DFT results

| Compound | System | Theory | Remark | Result |
|---|---|---|---|---|
| aqueous Si-Si bond cleavage of Si(OH)F-Si by HF plus H₃O⁺, ten-atom silicon cage capped with H, edge site, as on the (100) face (cluster model) | associative mechanism, 3 additional explicit waters, preformed etchant complex at 1 mol/L | ωB97M-V/SMD//B3LYP-D4 | this method missed its lab check | G(reactant complex) − G(separated reactants) at 25 °C 23.5 kJ mol⁻¹; Gibbs free energy of the first transition state (Si-F bond formation and H transfer) relative to the separated reactants at 25 °C 51.2 kJ mol⁻¹; relative free energy ΔG of the adduct IM1 at 25 °C (separated reactants taken as zero) 30.3 kJ mol⁻¹; ΔG(TS2) vs. separated reactants (Si-Si breaks, H transfer, 25 °C) 81.7 kJ mol⁻¹; G(INT2) − G(separated reactants) at 25 °C (bond broken, new group on the center) 71.8 kJ mol⁻¹; ΔGPC relative to isolated reactants (T = 25 °C) -87.2 kJ mol⁻¹ |
| aqueous cleavage of the Si-B bond of SiF3-BH3⁻ (a cluster model of boron-doped silicon) by F⁻ | microsolvated by 3 extra waters, 1 mol/L etchant, associative route | PBE0-D3(BJ)/SMD//B3LYP-D4 | this method missed its lab check; continuum solvation is poor at so high a charge | G(reactant complex) − G(separated reactants) at 25 °C 41.6 kJ mol⁻¹; Gibbs free energy of the first transition state (Si-O bond formation and H transfer) relative to the separated reactants at 25 °C 98.7 kJ mol⁻¹; relative free energy ΔG of the adduct IM1 at 25 °C (separated reactants taken as zero) 91.7 kJ mol⁻¹; Gibbs free energy of the second transition state (H transfer) relative to the separated reactants at 25 °C 134.3 kJ mol⁻¹; Gibbs free energy change from the separated reactants to the second intermediate, an adduct, at 25 °C 27.2 kJ mol⁻¹; Gibbs energy of the third transition state relative to the separated reactants (Si-F forms and Si-B breaks, 25 °C) 80.5 kJ/mol |